DFT results

BiSb3Se2Te4 (space group No. 8), freestanding sheet, 1 layer by PBE0@PBE → ionization potential 5.45 eV
KVH3 (space group No. 221), molybdenum replacing vanadium, 1 in 8 by PBEsol → M_tot per cell 1 μ_B, maximum local spin moment 2.465 μ_B
HfSiO4 (space group No. 31), neutral interstitial oxygen, 48-atom cell by HSE06@PBE → calculated maximum gap around the Fermi energy 4.815 eV, calculated gap between the highest occupied and lowest unoccupied levels 4.815 eV [measured: undoped HfSiO4 (amorphous): band gap = 6.0 eV]
BaSrTiSnO6 (space group No. 82) by rigid-ion Morse (force field) (remark: doubtful) → compression modulus 160 GPa
TaNbMo2O11 (space group No. 160), freestanding sheet, 1 layer by PBE+D3(BJ) → calculated VBM–CBM gap 2.52 eV
SnGe2N4 (space group I-42d) by PBEsol (remark: doubtful) → direction-averaged optical dielectric constant 6.577, long-wavelength refractive index n∞ averaged over polarisation directions 2.564
Nb, (110)-oriented surface, 13.8 Å film by LDA → nearest-neighbor distance averaged over all atoms 2.753 Å, vertical distance between the film's topmost and bottommost nuclei 11.28 Å, minimum distance between any two atoms 2.731 Å
In3GaAlP5 (space group R3m) by PBEsol → stiffness matrix element C13 40.49 GPa, stiffness matrix element C33 141.8 GPa, stiffness matrix element C44 32.78 GPa, Poisson's ratio (Voigt–Reuss–Hill average) 0.281, Vickers hardness HV from an empirical formula 5.617 GPa, longitudinal wave velocity of the polycrystalline aggregate 5.363 km/s
PbB2C2 (space group No. 140) by PBE → density ρ 6.723 g/cm³, nearest-neighbor distance averaged over all atoms 1.827 Å, a 5.387 Å, c lattice constant 8.606 Å, average distance from Pb to its 16 nearest neighbors 2.976 Å
beta-Ga2O3 (space group No. 12), (100)-oriented surface, 17.9 Å film by HSE06@PBE → calculated VBM–CBM gap 3.96 eV [measured: bulk Ga2O3 (β, C2/m): optical gap = 4.7 eV (single crystal, (100) face, UV transmission)]
MoB4 (space group Immm), (110) surface, 7.6 Å film by PBE → work function Φ 4.99 eV
SnO, neutral Sn vacancy in a sheet, 36-atom cell, O-rich by PBE → defect formation enthalpy ΔHf 0.58 eV